First-principles data

## SiCl2⁻ + NH2 channel of dissociative attachment to SiCl2(NH2) in the gas phase
ωB97M-V//ωB97X-D3(BJ) results
remark: not checked against measurements
thermochemical threshold at 0 K: 1.54 eV

## surface reaction Rh(acac)(CO)2(ads) → Rh(CO)2(ads) + acac(ads) on Rh(211), acac: acetylacetonate
r²SCAN+rVV10//rev-vdW-DF2 results
remark: the same calculation in rev-vdW-DF2 missed its lab check; the slab's lower magnetic state isn't used
activation barrier relative to the adsorbed reactant: 0.34 eV
ETS relative to the gas-phase reactant: -4.43 eV

## H interstitial in an amorphous In-Zn mixed oxide (In:Zn = 1:1 by moles of metal), number of atoms: 162, sample index: 1, Fermi level: CBM, reference: ½H2
DD-PBE0 results
remark: a learned potential made the glass; not checked against measurements
E_form (q = +1, most stable site): -0.94 eV
formation energy at the most stable site in charge state -1 (hydride only at charge -1): 0.64 eV

## AuMg3 (P6_3/mmc, #194), crystal structure from r2SCAN
LAK results
Sharvin conductance per unit area through the (0001) plane: 0.422 ×10¹⁵ S/m²
Sharvin conductance per unit area through the (10-10) plane: 0.545 ×10¹⁵ S/m²
Sharvin conductance per unit area through the (11-20) plane: 0.531 ×10¹⁵ S/m²
Sharvin conductance per unit area through the (10-11) plane: 0.541 ×10¹⁵ S/m²

## non-crystalline In–Ga–Zn oxide with [In]:[Ga]:[Zn] = 5:1:6, In atom (neighbours O at 2.04, 2.09, 2.09 and 2.12 Å; nearest metal Zn at 3.02 Å; 2.4 Å from the defect) at an O vacancy (charge +2; the missing O was bonded to 2 In and 2 Zn; nearest metals Zn at 2.0 Å, Zn at 2.4 Å, In at 2.4 Å, In at 2.7 Å and Zn at 3.0 Å)
r²SCAN ΔSCF results
remark: not checked against measurements; a learned potential made the glass; without the cell's charged background, about 0.2 eV higher per unit of positive charge
In 3d core-level binding energy shift relative to the In average in the defect-free film: 0.50 eV

## Ga2O3 with an amorphous structure, O atom (bonded to 3 Ga at 1.89 to 1.95 Å), quenched, defect-free, sample ID 2
LAK on r²SCAN geometries results
remark: such values missed their lab check; a learned potential made the glass
C_Q (e²qQ/h) of ¹⁷O: 5.32 MHz

## amorphous SiO2 with 4.1×10¹⁴ OH/cm², reaction O-H* + GaMe3 → O-GaMe2* + CH4 (GaMe3 = trimethylgallium), 1.45 nm² surface unit cell, gas-phase pressure of 10 Pa
transition-state theory on HSE06-D3(BJ)//r²SCAN+rVV10 results
remark: r2SCAN+rVV10 missed its lab check on sticking probabilities; one patch of a glass that a learned potential made; the slab has a lower form
Arrhenius activation energy of the surface reaction starting from the adsorbed state at 250 °C: 0.24 eV
common logarithm of the forward reaction rate coefficient (per second, from the adsorbed state) at 250 °C: 10.4
log kb (base 10, backward reaction, s⁻¹) at 250 °C: -1.5
log10 of the probability of reaction per gas-surface collision at 250 °C: -1.6

## bare Mo(110), C atom (in C8H13Pt; bonded to 3 H and Pt) of the adsorbed product of the step Pt(MeCp)Me3 → Pt(MeCp)Me2* + Me*, coverage 0.89 per nm²
PBEsol ΔSCF on r²SCAN+rVV10 geometries results
remark: its lab check passed, but had no case like this; the product may have lower forms; a charge-transfer final state, so the main line may lie higher
C 1s core-electron binding energy (CEBE) from EF on a scale anchored to one measured line: 283.57 eV

## a-Si2N2O with NH2, OH and NH surface densities of 1.7, 3.4 and 3.4 nm⁻², reaction O-H* + BCl3 → O-BCl2* + HCl, 1.18 nm² surface unit cell, gas-phase pressure of 10 Pa
transition-state theory on rev-vdW-DF2//r²SCAN+rVV10 results
remark: not checked against measurements; its edge-sharing tetrahedra may be unusually reactive; one patch of a glass that a learned potential made; the adsorbed by-product has given its proton to another atom; the slab has a lower form
kB T² d ln k_des/dT for the gaseous product at 250 °C: 0.53 eV
base-10 logarithm of the product desorption rate constant in s⁻¹ at 250 °C: 10.9

## amorphous Si3N4 with 4.3 NH2 and 4.3 NH per nm², reaction [C5H9O2]* + Ru(EtCp)2 → EtCp* + [C5H9O2]Ru(EtCp) (Ru(EtCp)2 = bis(ethylcyclopentadienyl)ruthenium) at a full inhibitor layer of pivalic acid (bound by tBuCOOH + NH2* → C5H9O2* + NH3; 3.4 per nm²), 1.16 nm² cell, gas at 10 Pa
transition-state theory on r²SCAN+rVV10 results
remark: not checked against measurements; from a constrained structure, not a true saddle; its edge-sharing tetrahedra may be unusually reactive; one patch of a glass that a learned potential made; other bonds change too; the final products' energy is unknown; the slab has a lower form; with estimated vibrations
log10 of the site-normalised net rate (s⁻¹) at 150 °C, parallel reactions not considered: -105.8
log10 of the site-normalised net rate (s⁻¹) at 250 °C, parallel reactions not considered: -85.9
log10 of the site-normalised net rate (s⁻¹) at 350 °C, parallel reactions not considered: -72.3

## gas-phase reaction BCl2(NHtBu) → BCl2 + NHtBu
r²SCAN-D4//PBE0-D3(BJ) results
remark: not checked against measurements
BDE_298: 504.2 kJ mol⁻¹

## Al(EtCp)(CH3) adsorbed on Al/Ni-terminated NiAl(110)
optB88-vdW//rev-vdW-DF2 results
remark: the same calculation in rev-vdW-DF2 missed its lab check
E_f [reference phases: Al(s), CH4(g), H2(g)]: 5.97 eV

## columbium (Im-3m, #229), Al dissolved
PBEsol on r²SCAN geometries results
remark: the same calculation in r2SCAN missed its lab check on differences between solutes
activation energy for vacancy-mediated diffusion at equilibrium, referenced to the most stable site: 3.34 eV

## isolated neutral Br–Sr diatomic system, b = 0 trajectory on the lowest electronic state found, as a function of relative translational energy
scalar-relativistic Hartree-Fock results
remark: not checked against measurements
apsis of the collision at 1000 eV: 0.625 Å
apsis of the collision at 3000 eV: 0.4425 Å

## non-crystalline In–Ga–Zn oxide with [In]:[Ga]:[Zn] = 2:3:1, O atom (neighbours Ga at 1.91 Å (which has 3 O), Zn at 1.99 Å (4 O), In at 2.09 Å (5 O), Zn at 2.10 Å (5 O); 2.51 Å from the defect) at an O vacancy (charge +1; the missing O was bonded to 1 In and 2 Ga; nearest metals Ga at 1.8 Å, Ga at 2.0 Å, In at 2.3 Å, Ga at 3.4 Å and Zn at 3.6 Å)
HSE06 on r²SCAN geometries results
remark: a learned potential made the glass; this form is never the stable one in HSE06
s-projected atomic spin population (PAW sphere): 0.011 electrons
p-projected spin density integrated over the atomic PAW sphere: 0.063 electrons

## wurtzite gallium mononitride, Fe interstitial, ground-state configuration along the migration path
PBEsol results
remark: not checked against measurements
ΔV_rel (q = +2, EF = EV): 14.7 Å^3
relaxation volume of the defect with charge +2, electron chemical potential at the CBM: 25.9 Å^3

## pyrite-type platinum diantimonide, crystal structure from r2SCAN
r²SCAN + Boltzmann transport with a constant relaxation time results
remark: this method missed its lab check on Hall coefficients for a constant mean free path; its Fermi surface is small, so slight doping could change this greatly; it has a gap, or nearly one, in some functional, so may be no metal; the mean Hall coefficient's sign depends on the scattering that is assumed
normal Hall coefficient at 295 K (low field, negative for n-type conduction): -17.3 ×10⁻¹⁰ m³/C

## V_O + H near the interface of a-HfO2 on a-SiO2, distance from interface 1 into the amorphous HfO2: 1.2 Å
r²SCAN results
remark: one site in one model; includes a wider rearrangement of the stack; its rebonding leaves an atom further out short of a bond; its depth differs with its charge; not checked against measurements
energy required to remove the H atom to a free atom, with the Fermi level at the CBM of amorphous HfO2: 3.58 eV

## InGaZnO4 (amorphous, low density, 5.24 g/cm³), O atom (bonded to 1 In and 2 Ga; 3.75 Å from the defect) at an O vacancy (charge +2; the missing O was bonded to 1 In and 2 Ga; nearest metals Ga at 1.9 Å, Ga at 2.0 Å, In at 2.6 Å, In at 3.0 Å and Zn at 3.5 Å)
LAK on r²SCAN geometries results
remark: such values missed their lab check; a learned potential made the glass
C_Q (e²qQ/h) of ¹⁷O: 5.09 MHz

## Sn atom at the [1-210]-axis symmetric tilt grain boundary on the (10-12) plane of hcp Ru, one impurity atom per 0.69 nm²
RPBE results
remark: only its sign in r2SCAN was checked against measurements
Rice-Wang change in work of separation per solute atom, solute left in its as-cleaved position (negative if embrittling): -0.87 eV

## w-GaN with Zn at 18.8% of the metal sites and charge-balancing vacancies at 6.25% of the N sites, fully relaxed, single Ga39Zn9N45 SQS
r²SCAN+rVV10 results
mass density ρ: 5.856 g/cm³
effective polar phonon frequency normal to the c axis: 546 cm-1
effective frequency of polar phonons polarized along c: 509 cm-1

## cation-deficient wurtzite AlN with 2.08% of cation sites vacant to compensate O on 6.25% of anion sites, (0001) film at -3% biaxial strain, Al47N45O3 cell, single domain
PBEsol results
remark: not checked against measurements
piezoelectric tensor element e33: 1.05 C/m²
piezoelectric tensor element e31: -0.82 C/m²
piezoelectric tensor element e15: -0.56 C/m²
effective thin-film piezoelectric coefficient e31,f: -1.09 C/m²

## dissociation of [Ru(C3H4N2)(H2O)5]³⁺ into [Ru(C3H4N2)(OH)(H2O)4]²⁺ and H⁺ in water, ligand, in any protonation state: pyrazole
r²SCAN-D4/SMD//B3LYP-D4 with no outer waters and a literature proton hydration energy results
remark: the same calculation in ωB97M-V/SMD missed its lab check; the method's mean absolute error on like measurements is 4.0 log units
pKa (25 °C): -5.5

## NO adsorbed on the Si-terminated NbSi2(10-12) surface
optB88-vdW//rev-vdW-DF2 results
remark: the same calculation in rev-vdW-DF2 missed its lab check; the surface itself rearranges; some starts fell apart, so it may be short-lived
Ead (negative = bound): -2.89 eV
formation energy relative to NH3(g), H2O(g) and H2(g): 1.21 eV